Calculated properties

[r²SCAN] substitutional Cl on the Al site at the Σ3 (112)[1-10] symmetric tilt grain boundary of CsCl-type RhAl, Al substitutional site, 1.3 Å off the boundary plane, 1 solute/0.87 nm² (remark: not checked against measurements): segregation energy from a substitutional site in bulk RhAl (negative if bound) = -0.91 eV